alpha-quartz SiO2 in P3221, vanadium (V, which isn't a vacancy) on Si's site, charge 0, spin 1/2, about C2 symmetry by r²SCAN on HSE06 geometries -> integrated spin density summed over all O sites 0.07 electrons, integrated spin density summed over all Si sites 0.01 electrons, integrated spin density summed over all V sites 0.92 electrons